Computed values

crystal & space group & system & theory & remark & local magnetic moment on the Pt atom in charge state +2, within its PAW sphere [μB] & local magnetic moment on the Pt atom in charge state 0, within its PAW sphere [μB] & local magnetic moment on the Pt atom in charge state -2, within its PAW sphere [μB] \\
\hline
Al3N4Y & Cm, monoclinic & platinum-for-aluminum substitution, ordered alloy, Wyckoff position 2a, coordinated by 4 N at an average distance of 1.95 Å & r2SCAN & the spin is unsure & 0.26 & 0.43 & 0.39 \\